compound	symmetry	system	functional	remark	result
C9 Mo16 Nb2	C2/m	two dopants in close proximity	r2SCAN+rVV10	-	density of states N(E) averaged over approximately EF ± 0.4 eV 0.571 states/eV per atom; E(pair) − E(isolated defects) 0.066 eV
Pb1 Te2	I4/mcm	-	mBEEF	-	density of states N(E) averaged over approximately EF ± 0.4 eV 0.123 states/eV per atom
C2 Ta3 Zn1	P6_3/mmc	zirconium substituting for tantalum (6-fold site), 1 in every 24 substituted	HSE12	-	density of states N(E) averaged over approximately EF ± 0.4 eV 0.271 states/eV per atom
As3 La8 N1 S3	R-3m	-	DFT-PBEsol	-	density of states N(E) averaged over approximately EF ± 0.4 eV 0.617 states/eV per atom
Zr2NbTi3Ge2Si	Amm2	-	DFT (LDA)	-	density of states N(E) averaged over approximately EF ± 0.4 eV 0.534 states/eV per atom
Ga5 Pt1 Rh4	P4/mmm	neutral carbon in an interstitial position, 40-atom supercell	SOGGA	-	density of states N(E) averaged over approximately EF ± 0.4 eV 0.349 states/eV per atom
C6 Cr23	Fm-3m	molybdenum substituting for chromium (3-fold site), 1 in every 23 substituted	r2SCAN+rVV10	-	density of states N(E) averaged over approximately EF ± 0.4 eV 0.765 states/eV per atom
Fe8 Ni1 Y3	R-3m	neutral yttrium vacancy defect (16-fold site), 36-atom supercell	DFT-HSE06	-	density of states N(E) averaged over approximately EF ± 0.4 eV 0.455 states/eV per atom; degree of spin polarisation around EF -40.24 %; cell spin magnetic moment 59.73 Bohr magnetons; maximum atom-resolved spin moment 2.960 Bohr magnetons
Al2 Mo2 Ti1	P4/mbm	neutral aluminum vacancy defect, 30-atom supercell	r2SCAN+SOC	-	density of states N(E) averaged over approximately EF ± 0.4 eV 0.425 states/eV per atom
Ag1 Au3 La2	Fmmm	mercury substituting for gold (site 1 of 2), 1 in every 18 substituted	DFT-PBEsol	-	density of states N(E) averaged over approximately EF ± 0.4 eV 0.729 states/eV per atom
ordered W0.75Mo0.25Ru3	Pmm2	-	DFT-r2SCAN	-	density of states N(E) averaged over approximately EF ± 0.4 eV 0.974 states/eV per atom
Ta2Se	P4/nmm	Zn substituting for Ta (14-fold site), 1 in 16	r2SCAN+D3(BJ)	-	density of states N(E) averaged over approximately EF ± 0.4 eV 0.512 states/eV per atom
1T-NbS2	P-3m1	-	rVV10	-	density of states N(E) averaged over approximately EF ± 0.4 eV 0.558 states/eV per atom; G_Hill 29.78 GPa; VRH-averaged elastic modulus E 73.69 GPa; C11 146.3 GPa; C12 33.53 GPa; C13 15.04 GPa
NbWS3Se	-	Br substituting for Se in a sheet, 1 in 6	DFT-r2SCAN	-	density of states N(E) averaged over approximately EF ± 0.4 eV 0.363 states/eV per atom
Hf1 Se8 Ta1 Zr2	P2/m	sulfur substituting for selenium (site 3 of 4), 1 in every 16 substituted	rev-vdW-DF2	-	density of states N(E) averaged over approximately EF ± 0.4 eV 0.307 states/eV per atom
Cu3Au-type MnPt3	-	cobalt substituting for manganese, 1 in every 8 substituted	HSE12s	doubtful: the run may have ended in a false, metastable or unconverged electronic or spin state	density of states N(E) averaged over approximately EF ± 0.4 eV 0.466 states/eV per atom; degree of spin polarisation around EF 0.70 %; cell spin magnetic moment 41.21 Bohr magnetons
Ag2 Ir1 Zn5	C2/m	neutral silver-on-iridium antisite, 32-atom supercell	vdW-DF3-opt1	-	density of states N(E) averaged over approximately EF ± 0.4 eV 0.293 states/eV per atom
In1 S1 Ti2	R-3m	-	DFT-PBEsol	-	density of states N(E) averaged over approximately EF ± 0.4 eV 0.800 states/eV per atom; G_Hill 55.12 GPa; VRH-averaged elastic modulus E 141.2 GPa; C11 179.8 GPa; C12 64.42 GPa; C13 75.48 GPa
Ge1 Ti1 V1	I4/mmm	neutral titanium-on-germanium antisite, 30-atom supercell	DFT-PBEsol	-	density of states N(E) averaged over approximately EF ± 0.4 eV 0.706 states/eV per atom
Cr4 W1	I4/m	neutral tungsten-on-chromium antisite, 25-atom supercell	DFT-r2SCAN	-	density of states N(E) averaged over approximately EF ± 0.4 eV 0.648 states/eV per atom
L10 AuCu	-	-	sX-LDA	-	density of states N(E) averaged over approximately EF ± 0.4 eV 0.196 states/eV per atom
YPtP	P-6m2	-	DFT-r2SCAN	-	density of states N(E) averaged over approximately EF ± 0.4 eV 0.351 states/eV per atom
CaCuPtGe2	I-4m2	-	rev-vdW-DF2	-	density of states N(E) averaged over approximately EF ± 0.4 eV 0.444 states/eV per atom
Co4 Mn1 Y1	F-43m	cadmium substituting for manganese, 1 in every 4 substituted	DFT-HSE06	-	density of states N(E) averaged over approximately EF ± 0.4 eV 0.367 states/eV per atom; degree of spin polarisation around EF 0.66 %; cell spin magnetic moment 39.33 Bohr magnetons; maximum atom-resolved spin moment 4.303 Bohr magnetons